Simulation summary

formula	symmetry	system	functional	remark	result
clean TiN(100) surface	-	N atom (in C9H24HfN3; bonded to 2 C and Hf, and to Ti of the surface; one of 2 alike) of the adsorbed product of the step Hf(NEtMe)4 → Hf(NEtMe)3* + NEtMe*, coverage 0.86 per nm²	r²SCAN on r²SCAN+rVV10 geometries	the product may have lower forms; the hole is probably overscreened in this small cell	Bader charge of N (with the core hole, counting its charge) -1.22 e; adsorbate's gain of Bader electrons with the core hole (which overstates the charge transfer) 0.63
amorphous Si3N4 with 4.3 NH2 and 4.3 NH per nm²	-	N atom (bonded to 2 C and Ti, and to Si of the surface) of intact adsorbed Ti(NMe2)4, coverage 0.86 per nm²	r²SCAN on r²SCAN+rVV10 geometries	one small patch, and a learned potential made the glass; the surface is metastable, as it has a lower form; partly dissociated, with a bond stretched by over 18%; a bond of the surface opens	Bader charge of N (ground state) -1.51 e; Bader charge of N (with the core hole, counting its charge) -1.32 e; adsorbate's gain of Bader electrons with the core hole (which overstates the charge transfer) 0.17
α-gallium mononitride	-	(P_N + V_N) complex, charge +3, atom: N with 4 Ga at 1.88 to 2.03 Å, 3.2 Å from the defect	r2SCAN meta-GGA	-	Bader charge of N (ground state) -1.60 e; change in the Bader charge of N (from the perfect crystal) 0.01 e
(101) face of alpha-cristobalite SiO₂ carrying 4.9 hydroxyls per square nanometre as single silanols	-	N atom (in C11H24N3Zr; bonded to H, 2 C and Zr; donating an H bond to O) of reacted ZrCp(NMe2)3 (turned into C11H24N3Zr (with H from the slab, on O)), coverage 0.61 per nm²	r²SCAN on r²SCAN+rVV10 geometries	other products may be lower	Bader charge of N (ground state) -1.20 e; Bader charge of N (with the core hole, counting its charge) -1.19 e; adsorbate's gain of Bader electrons with the core hole (which overstates the charge transfer) 0.07
amorphous Al2O3 with 7.2 OH per nm²	-	N atom (in C6H19AlN3; bonded to H, 2 C and Al; donating an H bond to O) of reacted Al(NMe2)3 (turned into C6H19AlN3 (with H from the slab, on Al and O)), coverage 0.90 per nm²	r²SCAN on r²SCAN+rVV10 geometries	one small patch, and a learned potential made the glass; the surface is metastable, as it has a lower form; other products may be lower	Bader charge of N (ground state) -1.36 e; Bader charge of N (with the core hole, counting its charge) -1.27 e; adsorbate's gain of Bader electrons with the core hole (which overstates the charge transfer) 0.12
wurtzite AlN	P63mc	B on Al's site next to Si on Al's site, charge +1	r2SCAN meta-GGA	-	Bader charge of N (one atom 1.2 Å from the defect's centre) -2.27 e; Bader charge of N (mean over 2 atoms 2.2 Å from the defect's centre) -2.35 e; Bader charge of N (mean over 2 atoms 2.4 Å from the defect's centre) -2.38 e; Bader charge of Al (mean over 2 atoms 2.5 Å from the defect's centre) 2.40 e; Bader charge of Al (one atom 2.7 Å from the defect's centre) 2.40 e; Bader charge of N (one atom 3.0 Å from the defect's centre) -2.34 e
clean monoclinic HfO₂(-111) slab	-	N atom (in C2H6N; bonded to 2 C, and to Hf of the surface) of the adsorbed product of the step Hf(NMe2)4 → Hf(NMe2)3* + NMe2*, coverage 0.76 per nm²	r²SCAN on r²SCAN+rVV10 geometries	the product may have lower forms	Bader charge of N (ground state) -1.28 e; Bader charge of N (with the core hole, counting its charge) -1.20 e; adsorbate's gain of Bader electrons with the core hole (which overstates the charge transfer) 0.29
bare Ru(0001)	-	N atom (in H3NSi3; bonded to 3 Si, and to Ru of the surface) of reacted trisilylamine (split into H6NSi3 (on Ru) and 3 × H (on Ru)), coverage 0.99 per nm²	r²SCAN on r²SCAN+rVV10 geometries	other products may be lower	Bader charge of N (ground state) -2.13 e; Bader charge of N (with the core hole, counting its charge) -1.70 e; adsorbate's gain of Bader electrons with the core hole (which overstates the charge transfer) 1.01
clean NiAl(110) surface	-	N atom (bonded to N and O, and to Ni of the surface) of intact adsorbed N2O, coverage 1.08 per nm²	r²SCAN on r²SCAN+rVV10 geometries	at best metastable, as a reacted form is lower	Bader charge of N (ground state) 0.08 e; Bader charge of N (with the core hole, counting its charge) -0.30 e; adsorbate's gain of Bader electrons with the core hole (which overstates the charge transfer) 0.94
bare Rh(111) slab	-	N atom (bonded to 2 C and Zr) of intact adsorbed Zr(NMe2)4, coverage 1.01 per nm²	r²SCAN on r²SCAN+rVV10 geometries	-	Bader charge of N (ground state) -1.28 e